Computed values

[PBEsol] Mg3O7Zn4 (Cm), N_O (site 1 of 7), 14.3% N-doped: lattice parameter along the a axis = 14.24 angstrom, b = 3.185 angstrom, c lattice constant = 7.976 angstrom, mean dopant-site bond length (CN = 4) = 1.995 angstrom, relative change in mean atomic volume = 0.656 %
[vdW-DF-cx] TiO2 (P6222): theoretical energy band gap = 3.48 eV; vs measured: TiO2 (phase not stated): band gap 3.05 eV (above 800 K)
[PBEsol] rutile GeO2, (101) surface plane, slab thickness = 9.7 Å: CBM depth below vacuum = 5.57 eV
[r2SCAN] ordered MoS1.5Te0.5, ultrathin sheet: CBM depth below vacuum = 4.10 eV